According to PBEsol, a neutral silicon antisite on the nickel site (Si_Ni) (4-fold site) in LaNi2Si2 (P4/nmm) (30-atom cell, from the pure elements) has an E_form of -0.03 eV.